{"formula": "B2CoMo2", "sg": "#71", "case": "+1% (001) biaxial strain", "xc": "vdW-DF-cx", "density of states within about 0.2 eV of the Fermi level [states/eV per atom]": 0.542}
{"formula": "HgMgO2", "sg": "#166", "xc": "r²SCAN", "lattice constant a [Å]": 3.196, "lattice constant c [Å]": 18.12, "density [g/cm³]": 7.984, "mean distance to the nearest neighbour [Å]": 2.025, "longest distance from O to its first shell of neighbours [Å]": 2.110}
{"formula": "H6LaNaRu", "sg": "#216", "xc": "r²SCAN", "density [g/cm³]": 4.608, "mean distance to the nearest neighbour [Å]": 1.900, "lattice constant a [Å]": 7.292, "mean distance from the La site to its 12 nearest neighbours [Å]": 2.581}
{"formula": "Rb2YSbTe4", "sg": "P2/m", "xc": "HSE06", "calculated smallest direct gap [eV]": 1.790}